Calculated properties

Task: estimate the HSE06 ΔSCF on r2SCAN+rVV10 geometries result for a surface Hf atom (bonded to 6 O, and to Se of the adsorbate; 1.8 Å below the adsorbate-free surface's top heavy atom) beside intact adsorbed H2Se on hydroxylated m-HfO2(-111) slab with 2.3 singly coordinated and 2.3 bridge-bonded OH groups per nm² of surface (surface coverage 0.76 nm⁻²) (remark: its lab check passed, but had no case like this; its calibration, in a metal, may not carry over; at best metastable, as a reacted form is lower; less sure for a transition metal in a compound).
Answer: Hf 4f7/2 BE (vs. E_vac of the adsorbate-free surface, one-point calibration to experiment) 21.45 eV